Calculations on tetragonal Ir2SrSiP [I4mm] with PBEsol yield a calculated band gap of 0.0 eV.